Calculated properties

cesium thallium tin chloride (CsTlSnCl6) in P312 by r2SCAN+rVV10 shifted to the HSE06 gap → ordinary index no at 589 nm (E ⊥ c) 1.75, refractive index along the c axis at 589 nm 1.71